ordered PbS0.5Se0.5, two-dimensional (2D) nanosheet, uniaxially strained in-plane by +1%, normal to a shortest lattice vector | DFT-PBE | lattice constant a 4.311 Å | lattice constant b 4.418 Å | mean distance to the nearest neighbour 2.760 Å | height between the outermost atoms 2.809 Å | shortest distance from S to its first shell of neighbours 2.701 Å | longest distance from S to its first shell of neighbours 3.290 Å
CaLiAs in P-62m | revPBE | hole mass (harmonic mean over directions) 0.283 m_e